DFT results

| Crystal | Symmetry | Case | Method | Remark | Result | observed |
|---|---|---|---|---|---|---|
| Ga2BP3 | P3m1 | - | PET-OMat-S (machine-learned potential) | - | frequency of the lowest Γ-point optical mode (negative values denote imaginary frequencies) 73.96 cm⁻¹ | - |
| AlTa2Zn | Amm2 | - | DFT (PBEsol) | - | frequency of the lowest Γ-point optical mode (negative values denote imaginary frequencies) 73.56 cm⁻¹ | - |
| A15 Cr3Ge | - | (001)-plane biaxial strain: -1% | r2SCAN meta-GGA | - | frequency of the lowest Γ-point optical mode (negative values denote imaginary frequencies) 159.1 cm⁻¹ | - |
| CGe5Sn2 | Cmm2 | (100)-plane biaxial strain: +1.6% | DFT (PBEsol) | - | frequency of the lowest Γ-point optical mode (negative values denote imaginary frequencies) 55.77 cm⁻¹ | - |
| Pt4Sn | I4/m | - | r2SCAN meta-GGA | - | frequency of the lowest Γ-point optical mode (negative values denote imaginary frequencies) 83.66 cm⁻¹ | - |
| WC-type SZr | - | (10-10)-plane biaxial strain: +1% | DFT-LDA | - | frequency of the lowest Γ-point optical mode (negative values denote imaginary frequencies) 310.2 cm⁻¹ | - |
| BrNTh | P4/nmm | - | DFT-LDA | doubtful: it relaxed to a cell whose proportions differ from the given one's by over 8% | frequency of the lowest Γ-point optical mode (negative values denote imaginary frequencies) 84.35 cm⁻¹ | - |
| InOSr3 | Pm-3m | (001)-plane biaxial strain: +2% | HSE03 | - | frequency of the lowest Γ-point optical mode (negative values denote imaginary frequencies) 75.70 cm⁻¹ | - |
| AuCl5Fr2 | P4/mmm | - | HSE06 hybrid DFT | doubtful: it relaxed to a cell whose proportions differ from the given one's by over 8% | frequency of the lowest Γ-point optical mode (negative values denote imaginary frequencies) 16.13 cm⁻¹ | - |
| BrCl4ISTl2 | I4mm | lattice parameters set to Cs2SCl4IBr values | DFT (PBEsol) | - | frequency of the lowest Γ-point optical mode (negative values denote imaginary frequencies) -38.06 cm⁻¹ | - |
| Ga2MgSrZn | I-4m2 | (110)-plane biaxial strain: +0.75% | HISS | - | frequency of the lowest Γ-point optical mode (negative values denote imaginary frequencies) 96.01 cm⁻¹ | - |
| As4Ga5P | I-4m2 | - | PET-OMAD-S (machine-learned potential) | - | frequency of the lowest Γ-point optical mode (negative values denote imaginary frequencies) 57.48 cm⁻¹; mean phonon thermal conductivity κph at a temperature of 300 K 23.27 W/m-K; phonon thermal conductivity perpendicular to the c-axis at 300 K 26.25 W/m-K; orientation-averaged phonon thermal conductivity at 300 K for isotopically pure material 23.60 W/m-K | GaP0.2As0.8 (alloy, F-43m): thermal conductivity = 0.2 W/(cm K) (polycrystal, 273 K, Te-, Se- or Si-doped, n = 2-4e18 cm-3) |